amorphous SiO₂ slab bearing 4.1 OH per square nanometer of surface, band of the antisymmetric Si-O stretch of OH bonded to Si (one mode per cell) at the reacting site before the step (O)2Hf(NEtMe)2* + H2O → (O)2Hf(NEtMe)(OH)* + HNEtMe (earlier: Hf(NEtMe)4 binds at O-H and loses NEtMe as HNEtMe, then the grafted group loses NEtMe as HNEtMe to another O-H), cell area 1.5 nm² by DFT (PBEsol) (remark: one small patch, and a learned potential made the glass) => mean bond length ⟨r⟩ of the stretching bonds 1.609 angstrom
hafnium oxide (HfO₂) [Pca2₁], carbon-nitrogen pair (C_O–N_O), charge +3, at a 3-fold site of O, C1 symmetry, local vibrational mode: the highest of 2, shared by the defect's C and N by PBEsol at r²SCAN's lattice (remark: its lab check passed, but had no case like this; the structure may be metastable in r2SCAN) => wave number within the harmonic approximation 1521 cm⁻¹